First-principles data

r2SCAN ΔSCF run on m-hafnium dioxide, complex of an Y atom occupying a Hf lattice site and a vacant O site, charge -1, on the O site with 3 Hf at 2.04 to 2.14 Å, atom: Y with 6 O at 2.16 to 2.40 Å, part of the defect (remark: such values missed their lab check, which had only other elements) finished: Y 3d core-level binding energy shift relative to substitutional Y on the Hf site in charge state -1 = -0.26 eV, Y 3d BE shift due to initial-state effects, relative to the Y-on-Hf defect at q = -1 = 0.21 eV, final-state relaxation contribution to the Y 3d BE shift (reference: Y on the Hf sublattice at charge -1) = -0.47 eV